First-principles data

the (110) CdSiN2 surface in No. 33 was studied in r²SCAN+rVV10, where its specific surface energy equals 1.99 J/m². Au6Sr2Ge3 in No. 189 was studied in r²SCAN, where its heat of formation equals -0.48 eV/atom. Within Boltzmann equation in r²SCAN+rVV10, InSbTe3 in No. 160 is found to have an off-diagonal fraction κ_OD/κ_L at 300 K (BTE, r2SCAN) of 18.70 %, an average frequency-normalised phonon broadening at 300 K from r2SCAN including dispersion interactions of 5.7 % and a lattice thermal conductivity (κ_xx + κ_yy + κ_zz)/3 at 300 K (r2SCAN, BTE) of 0.75 W/m·K. Ga4Sc3 in No. 71 was studied in r²SCAN+rVV10, where its average interband ε_2 from 800 to 2500 nm equals 30.8, its volume-normalized absorption cross-section of a small spherical particle in water, averaged over λ = 700–1350 nm equals 6.2 μm² per μm³ and its volume-normalized absorption cross-section of a small spherical particle in water, averaged over λ = 400–700 nm equals 16.0 μm² per μm³. Within DFT-LDA, V4AlSn in Cmmm is found to have a shear modulus of 99 GPa and a modulus of elasticity in tension of 250 GPa. Within r²SCAN, with independent particles, AlZr2N MAX phase is found to have an extinction coefficient κ of the film at a wavelength of 248 nm of 1.68 and a film RI at 248 nm of 2.16. Mo2TeSe3 in No. 156 was studied in r²SCAN+rVV10, where its phonon thermal conductivity κ_ph in the direction where it is highest, from the Boltzmann equation with r2SCAN at 300 K equals 38.58 W/m·K. Within r²SCAN, RuTi5 in No. 123 is found to have a shear modulus of 61 GPa and a modulus of elasticity in tension of 159 GPa.